Computed values

PBEsol+U run on MnS in #36, at the lattice parameters of MnSe finished: largest local spin magnetic moment μ_spin = 4.582 μB [expt.: unstrained MnS (α, Fm-3m): ordered moment 5 μB (for Mn, 4.2 K)]
CAM-B3LYP run on PbRuTeO6 in P312, at 2.5 GPa finished: largest local spin magnetic moment μ_spin = 1.334 μB
DFT-HSE06 run on MoVS4 in #187 finished: largest local spin magnetic moment μ_spin = 1.087 μB
DFT (LDA) run on CaCoS2O8 in #12 finished: largest local spin magnetic moment μ_spin = 2.660 μB
r2SCAN+rVV10 run on Ba2CuNiO4 in #12, ε_biax = -3% in the (001) plane finished: largest local spin magnetic moment μ_spin = 0.559 μB, E_strain = 19.30 meV per atom, mean in-plane stress σ∥ (positive = tensile) = -6.960 GPa
DFT-HSE06 run on CoGa2S4 in #82 finished: largest local spin magnetic moment μ_spin = 2.588 μB
DFT-r2SCAN run on Fe3Cd in #65 (remark: doubtful: a reported test of magnetic order or of stability may not show what is said of it) finished: largest local spin magnetic moment μ_spin = 2.874 μB
DFT-HSE06 run on Mg2TiNbO6 in #146 finished: largest local spin magnetic moment μ_spin = 0.732 μB